GaAlN2 (Cm), -3.6% equibiaxial strain in (100) by HSE06@PBE → computed band gap E_g 4.30 eV
NaZn4Bi2 (R-3m) by GGA-PBEsol → density 7.398 g/cc, mean nearest-neighbour (NN) spacing 2.768 Å, a-axis length 4.818 Å, lattice parameter c 23.53 Å, Zn-site bond distance averaged over the first neighbor shell 3.003 Å